DFT results

## orthorhombic SiSe (space group Cmc21, #36)
an optimally tuned hybrid with spin-orbit coupling results
computed bandgap energy: 1.3 eV

## Ba4SrO5 (space group I4/m)
HSE06 results
computed bandgap energy: 3.5 eV